With r2SCAN + Boltzmann transport with a constant mean free path, we obtain for orthorhombic Li7Sn2 (Cmmm, No. 65) (r2SCAN structure, axes c < a < b) (remark: this method missed its lab check; so anisotropic that a polycrystal's value can lie far from the mean) an apparent carrier concentration from the magnitude of the mean Hall coefficient at 295 K of 0.560 ×10²² cm⁻³ and a μH(295 K) per nm of mean free path of 2.25 cm² V⁻¹ s⁻¹. With r2SCAN + Boltzmann transport with a constant mean free path, we obtain for cubic LiMgPdSb (F-43m, No. 216) (r2SCAN structure) (remark: this method missed its lab check; the lattice has imaginary phonons at 295 K in one or more functionals; the bands' parts of the mean Hall coefficient nearly cancel, so unequal scattering could change even its sign) an apparent carrier concentration from the magnitude of the mean Hall coefficient at 295 K of 0.804 ×10²² cm⁻³ and a μH(295 K) per nm of mean free path of 1.24 cm² V⁻¹ s⁻¹. Calculations on tetragonal Ta3Ga2 (P4/mbm, No. 127) (r2SCAN structure) with HSE06 + Boltzmann transport with a constant mean free path (remark: the same calculation in r2SCAN missed its lab check; so anisotropic that a polycrystal's value can lie far from the mean) yield an apparent carrier concentration from the magnitude of the mean Hall coefficient at 295 K of 2.48 ×10²² cm⁻³ and a μH(295 K) per nm of mean free path of 1.32 cm² V⁻¹ s⁻¹. With r2SCAN + Boltzmann transport with a constant mean free path, we obtain for orthorhombic BaPdSb2 (Cmcm, No. 63) (r2SCAN structure, axes a < c < b) (remark: this method missed its lab check; without dispersion, so weakly bound layers or chains may lie too far apart; so anisotropic that a polycrystal's value can lie far from the mean) an apparent carrier concentration from the magnitude of the mean Hall coefficient at 295 K of 0.963 ×10²² cm⁻³ and a μH(295 K) per nm of mean free path of 2.29 cm² V⁻¹ s⁻¹. With LAK + Boltzmann transport with a constant mean free path, we obtain for tetragonal Ti2Cu (I4/mmm, No. 139) (r2SCAN structure) (remark: the same calculation in r2SCAN missed its lab check) an apparent carrier concentration from the magnitude of the mean Hall coefficient at 295 K of 1.34 ×10²² cm⁻³ and a μH(295 K) per nm of mean free path of 2.55 cm² V⁻¹ s⁻¹. With r2SCAN + SOC + Boltzmann transport with a constant mean free path, we obtain for hexagonal BaGaGe (P63/mmc, No. 194) (r2SCAN structure) (remark: the same calculation in r2SCAN missed its lab check) an apparent carrier concentration from the magnitude of the mean Hall coefficient at 295 K of 1.96 ×10²² cm⁻³ and a μH(295 K) per nm of mean free path of 1.27 cm² V⁻¹ s⁻¹. Calculations on RhIn3 (P42/mnm) (r2SCAN structure) with r2SCAN + Boltzmann transport with a constant mean free path (remark: this method missed its lab check; the bands' parts of the mean Hall coefficient nearly cancel, so unequal scattering could change even its sign) yield an apparent carrier concentration from the magnitude of the mean Hall coefficient at 295 K of 1.85 ×10²² cm⁻³ and a μH(295 K) per nm of mean free path of 0.822 cm² V⁻¹ s⁻¹. With LAK + Boltzmann transport with a constant mean free path, we obtain for tetragonal Y2CoGa8 (P4/mmm, No. 123) (r2SCAN structure) (remark: the same calculation in r2SCAN missed its lab check; so anisotropic that a polycrystal's value can lie far from the mean) an apparent carrier concentration from the magnitude of the mean Hall coefficient at 295 K of 1.87 ×10²² cm⁻³ and a μH(295 K) per nm of mean free path of 2.25 cm² V⁻¹ s⁻¹. Calculations on monoclinic TaTe2 (C2/m, No. 12) (r2SCAN structure, axes b < c < a) with r2SCAN + Boltzmann transport with a constant mean free path (remark: this method missed its lab check; without dispersion, so weakly bound layers or chains may lie too far apart; the bands' parts of the mean Hall coefficient nearly cancel, so unequal scattering could change even its sign; so anisotropic that a polycrystal's value can lie far from the mean) yield an apparent carrier concentration from the magnitude of the mean Hall coefficient at 295 K of 1.23 ×10²² cm⁻³ and a μH(295 K) per nm of mean free path of 1.28 cm² V⁻¹ s⁻¹. With HSE06 + Boltzmann transport with a constant mean free path, we obtain for orthorhombic Pd2Ga (Pnma, No. 62) (r2SCAN structure, axes b < a < c) (remark: the same calculation in r2SCAN missed its lab check) an apparent carrier concentration from the magnitude of the mean Hall coefficient at 295 K of 10.9 ×10²² cm⁻³ and a μH(295 K) per nm of mean free path of 0.437 cm² V⁻¹ s⁻¹. Calculations on ZrPtGa (P-62m) (r2SCAN structure) with PBEsol + Boltzmann transport with a constant mean free path (remark: the same calculation in r2SCAN missed its lab check; so anisotropic that a polycrystal's value can lie far from the mean; numerically unsure, as it hardly conducts in one direction) yield an apparent carrier concentration from the magnitude of the mean Hall coefficient at 295 K of 2.05 ×10²² cm⁻³. With LAK + Boltzmann transport with a constant mean free path, we obtain for cuprostibite (Cu2Sb) (r2SCAN structure) (remark: the same calculation in r2SCAN missed its lab check) an apparent carrier concentration from the magnitude of the mean Hall coefficient at 295 K of 4.59 ×10²² cm⁻³ and a μH(295 K) per nm of mean free path of 1.15 cm² V⁻¹ s⁻¹. With r2SCAN + SOC + Boltzmann transport with a constant mean free path, we obtain for hcp Re (P63/mmc, No. 194) (r2SCAN structure) (remark: the same calculation in r2SCAN missed its lab check; the lattice has imaginary phonons at 295 K in one or more functionals) an apparent carrier concentration from the magnitude of the mean Hall coefficient at 295 K of 4.17 ×10²² cm⁻³ and a μH(295 K) per nm of mean free path of 1.89 cm² V⁻¹ s⁻¹. Calculations on orthorhombic LaNiGa2 (Cmmm, No. 65) (r2SCAN structure, axes a < c < b) with r2SCAN + Boltzmann transport with a constant mean free path (remark: this method missed its lab check; the bands' parts of the mean Hall coefficient nearly cancel, so unequal scattering could change even its sign; so anisotropic that a polycrystal's value can lie far from the mean) yield an apparent carrier concentration from the magnitude of the mean Hall coefficient at 295 K of 6.86 ×10²² cm⁻³ and a μH(295 K) per nm of mean free path of 0.645 cm² V⁻¹ s⁻¹. With r2SCAN + SOC + Boltzmann transport with a constant mean free path, we obtain for tetragonal YTe2 (P4/nmm, No. 129) (r2SCAN structure) (remark: the same calculation in r2SCAN missed its lab check; without dispersion, so weakly bound layers or chains may lie too far apart; may not be converged; so anisotropic that a polycrystal's value can lie far from the mean; numerically unsure, as it hardly conducts in one direction) an apparent carrier concentration from the magnitude of the mean Hall coefficient at 295 K of 0.378 ×10²² cm⁻³. With HSE06 + Boltzmann transport with a constant mean free path, we obtain for α-Ga (r2SCAN structure, axes a < c < b) (remark: the same calculation in r2SCAN missed its lab check; so anisotropic that a polycrystal's value can lie far from the mean) an apparent carrier concentration from the magnitude of the mean Hall coefficient at 295 K of 3.64 ×10²² cm⁻³ and a μH(295 K) per nm of mean free path of 0.880 cm² V⁻¹ s⁻¹.